r²SCAN, from the optical spectrum run on Pd5B (space group No. 14) finished: plasma energy of the free electrons = 4.95 eV
DFT-r2SCAN run on Cu6Cr3RhMo4O24 (space group No. 148) finished: volume = 10 Å³/atom
DFT-r2SCAN run on Ni2GaO4 (space group No. 74), (130) surface finished: surface energy = 1.4 J/m2
HSE06 with spin-orbit coupling run on CsPbO2 (space group No. 5) finished: computed band gap = 2.5 eV
DFT-PBEsol run on NbVN (space group P4/nmm), (001) surface finished: work function = 3.1 eV
DFT-r2SCAN run on SrTa3O6 (space group No. 71) finished: density = 9.67 g/cm³, energy above competing phases = 63 meV/atom, cohesive energy = 7.18 eV/atom, states at Fermi level = 0.20 per eV per atom
Boltzmann equation in PET-MAD, on a structure that the potential relaxed and DFT didn't run on Rb2WO2F4 (space group No. 8), temperature: 300 finished: mean lattice thermal conductivity at 300 K by the Boltzmann equation in a learned potential = 0.71 W/(m K), lattice thermal conductivity in its best direction at 300 K by the Boltzmann equation in a learned potential = 0.75 W/(m K), lattice thermal conductivity in its worst direction at 300 K by the Boltzmann equation in a learned potential = 0.64 W/(m K), ratio of the best direction's lattice thermal conductivity to the worst's at 300 K by the Boltzmann equation in a learned potential = 1.17, mean lattice thermal conductivity with one isotope of each element at 300 K by the Boltzmann equation in a learned potential = 0.71 W/(m K), mean width of the phonons, as a share of their frequency, at 300 K by the Boltzmann equation in a learned potential = 7.70 %
r²SCAN+U run on Ba2U3O11 (space group No. 8) finished: volume = 17 Å³/atom
DFT-r2SCAN run on BeZnSnGeAs4 (space group I-4), (100) surface finished: surface energy = 0.9 J/m2
DFT-r2SCAN run on Lu2NiB3C3Bi (space group No. 146), (0001) surface, spin-unpolarized finished: surface energy = 1.4 J/m2
phonons alone in PBEsol, at 300 K run on Zr2CH2 (space group No. 164) finished: mean free path of electrons at 300 K = 29.8 nm
Boltzmann equation in r²SCAN+rVV10 run on Cs5SnBi2P (space group No. 14) finished: share of the lattice thermal conductivity that is tunnelling between modes at 300 K by the Boltzmann equation in r2SCAN = 34.66 %, ratio of the best direction's lattice thermal conductivity to the worst's at 300 K by the Boltzmann equation in r2SCAN = 1.31, lattice thermal conductivity in its worst direction at 300 K by the Boltzmann equation in r2SCAN = 0.28 W/(m K), mean width of the phonons, as a share of their frequency, at 300 K by the Boltzmann equation in r2SCAN = 4.05 %, mean lattice thermal conductivity in r2SCAN with dispersion forces at 300 K = 0.32 W/(m K)
DFT-r2SCAN run on Pt2OS (space group No. 115) finished: energy of formation = -0.5 eV/atom
DFT-r2SCAN run on In8Al (space group No. 139) finished: volume = 25 Å³/atom
DFT-r2SCAN run on CaTiN2 (space group No. 122), (101) surface (remark: may be polar) finished: surface energy = 1.9 J/m2
DFT-r2SCAN run on BaSeO3 (space group R3c) finished: energy of formation = -2.0 eV/atom; vs measured: BaSeO3 (P21/m): formation enthalpy -1040.6 kJ/mol (single crystal, 298 K)